First-principles data

With GGA-PBEsol, we obtain for V4Pd4AgAu3 (C2) (+0.5% biaxial strain in the (001) plane) (remark: doubtful) a lattice constant a of 9.171 Å, a lattice constant b of 8.282 Å, a lattice constant c of 4.730 Å, a density of 12.50 g/cm³, a mean distance to the nearest neighbour of 2.698 Å and a shortest distance from V to its first shell of neighbours of 2.696 Å.